Simulation summary

- alpha-aluminum oxide, fluorine–gallium complex (F_O–Ga_Al), charge 0, spin 1/2, about C1 symmetry, nucleus: O with 3 Al at 1.85 to 1.98 Å and 1 Ga at 2.02 Å, 2.02 Å from the atom with the most spin: DD-PBE0 on HSE06 geometries (remark: this charge is never the stable one) isotropic ¹⁷O hyperfine coupling a -13.8 MHz, axial ¹⁷O hyperfine coupling b (A∥ = a + 2b) -2.43 MHz, quadrupole coupling eQVzz/h of ¹⁷O 2.29 MHz, net spin on the atom (in its Voronoi cell) 0.012 electrons